{"formula": "trigonal Cu2Te", "sg": "P-3m1, #164", "xc": "r2SCAN+D4", "ħω_p (largest principal component) [eV]": 6.62, "ρλ product [10⁻¹⁶ Ω m²]": 10.3, "(ρλ)_min (best transport axis) [10⁻¹⁶ Ω m²]": 10.0, "(ρλ)_max (worst axis) [10⁻¹⁶ Ω m²]": 10.5}
{"formula": "LuTe2", "sg": "P-3m1", "xc": "r2SCAN+D4", "ħω_p (largest principal component) [eV]": 3.98, "ρλ product [10⁻¹⁶ Ω m²]": 18.8, "(ρλ)_min (best transport axis) [10⁻¹⁶ Ω m²]": 17.0, "(ρλ)_max (worst axis) [10⁻¹⁶ Ω m²]": 23.8}
{"formula": "tetragonal HfSe", "sg": "P4/nmm, #129", "xc": "r2SCAN+D4", "ħω_p (largest principal component) [eV]": 3.28, "ρλ product [10⁻¹⁶ Ω m²]": 25.0, "(ρλ)_min (best transport axis) [10⁻¹⁶ Ω m²]": 21.0, "(ρλ)_max (worst axis) [10⁻¹⁶ Ω m²]": 40.5}
{"formula": "Sr2AuTe", "sg": "Cmcm", "xc": "r2SCAN+rVV10", "ħω_p (largest principal component) [eV]": 3.70}
{"formula": "mitrofanovite Pt3Te4", "sg": "R-3m, #166", "xc": "r2SCAN+D4", "ħω_p (largest principal component) [eV]": 4.96, "ρλ product [10⁻¹⁶ Ω m²]": 20.1, "(ρλ)_min (best transport axis) [10⁻¹⁶ Ω m²]": 16.0, "(ρλ)_max (worst axis) [10⁻¹⁶ Ω m²]": 42.0, "plasma frequency averaged over directions in the layer plane [eV]": 4.96}
{"formula": "LiPtIn2", "sg": "Fm-3m", "xc": "r2SCAN+rVV10", "ħω_p (largest principal component) [eV]": 7.39}
{"formula": "tetragonal Ga14Au8K", "sg": "I4/mmm, #139", "xc": "r2SCAN+rVV10", "ħω_p (largest principal component) [eV]": 6.15, "range of the plasma energy ħω_p over all directions (highest minus lowest) [eV]": 2.65}
{"formula": "Li2IrSi3", "sg": "P63/mmc", "xc": "r2SCAN+rVV10", "ħω_p (largest principal component) [eV]": 4.57, "range of the plasma energy ħω_p over all directions (highest minus lowest) [eV]": 0.65}